First-principles data

With r2SCAN+rVV10, we obtain for lutetium-doped AlN, hexagonal BN-like polymorph with planarity enforced, 33.3% cation-site doping (film constrained in plane to the (0001) net of the wurtzite phase, equibiaxial strain -3%, alloy modeled by one Al32Lu16N48 SQS) a CN_eff(Al) of 3.3, a mean bond length around Al of 1.802 Å, a CN_eff(Lu) of 3.9, a mean bond length around Lu of 2.105 Å, a CN_eff(N) of 2.9 and a mean bond length around N of 1.844 Å.